r2SCAN+rVV10 gives the reaction B-C + CH3OH → B-OCH3 + H-C of one molecule with one B-C bond in Si28B24N54C8H10 model of amorphous SiBCN with 8 at.% hydrogen (at one 1.65 Å bond picked for a low transition state, with the attacked B bonded to 2 N and 1 C, and the leaving C to 3 B and 1 Si at angles of 103°, 113° and 117° to the bond, in the product) (remark: the glass is a bond-switching model) an interatomic distance from the attacked B center to the leaving-group C of 3.06 Å, a B(attacked)–O(molecule) distance of 1.36 Å, a separation between the incoming molecule's O and the transferred H of 2.83 Å and a distance of the transferred hydrogen atom from the leaving carbon atom of 1.09 Å.